rhombohedral KBaYB2O6 in R3m by r2SCAN → electron density-of-states effective mass 0.57 m0, electron effective density of states (Nc) at 300 K 1.1e+19 cm^-3, energy separation to the next conduction band 0.62 eV, hole effective mass 1.8 m0, hole DOS mass m_dh 2.9 m0, effective valence band density of states (300 K) 1.2e+20 cm^-3
orthorhombic RuBi2AgO8 in Cmmm by r2SCAN → magnitude of the spin contribution to the ruthenium magnetic moment in the presence of SOC 1.26 Bohr magnetons
hexagonal MnCo3O8 in P6_3mc by r2SCAN+U → modulus of the manganese nuclear quadrupole coupling e²Qq/h 10.8 MHz, highest ν_NQR(Mn) 3.24 MHz
Hf4SnSiC2 in P-6m2 by r2SCAN → optical dielectric constant (real part, 633 nm) 1.6, imaginary permittivity ε″ at 633 nm 16